Simulation summary

According to PBEsol on r²SCAN geometries, Pd on N's site in ZrN [Fm-3m] (rich limits set by the pure elements or spontaneous vacancies, ignoring other compounds) (remark: not checked against measurements) has a heat of solution of bulk palladium at the Zr-rich limit of 2.67 eV and a heat of solution of bulk palladium at the N-rich limit of 5.64 eV.
At the DD-PBE0 on r²SCAN geometries level, one additional W atom in an amorphous borosilicate network with four B atoms per 15 Si atoms (charge state q = +1, electron chemical potential at midgap, average over the cells' most stable sites) (remark: not checked against measurements; the glass is a bond-switching model) shows an insertion energy relative to an isolated W atom of -1.43 eV.
At the optB86b-vdW on r²SCAN geometries level, the point defect Si_{Ni} in Ni2Al3 [P-3m1] (chemical-potential range limited by precipitation of the pure elements or by vacancies forming spontaneously, without other compounds as competing phases) (remark: not checked against measurements) shows a heat of solution of bulk silicon at the Ni-rich limit of 1.78 eV and a heat of solution of bulk silicon at the Al-rich limit of 0.24 eV.
At the r²SCAN+rVV10 level, one H2 molecule in Y2Si2O7 with an amorphous structure (at the minimum-energy site of one simulation cell, centre 2.44 Å from the closest atom of the guest-free glass, closest contact H···O = 2.24 Å) (remark: not checked against measurements; a learned potential made the glass) shows an insertion energy (from the gas phase, negative when bound) of -0.12 eV and a zero-point energy correction to the solution energy of 0.14 eV.